formula & symmetry & case & theory & remark & In off-site displacement, q = +1 [Å] \\
\hline
ferroelectric LiNbO3 & No. 161 & In-for-Nb substitution (In(Nb)) & DD-RSH-CAM & this charge state isn't settled & 0.24 \\